- ZB InP, interstitial palladium: DD-RSH-CAM (remark: a lower state may be missing; this method missed its lab check on levels) emission bandwidth at 300 K for electron capture by a center of charge +1 0.23 eV
- zinc blende GaSb (F-43m), ruthenium incorporated on the gallium sublattice: DD-RSH-CAM (remark: an unsure finite-size correction; a charge may not be stable; not converged with the cell's size) emission linewidth at 300 K for hole capture by the -1 charge state 0.30 eV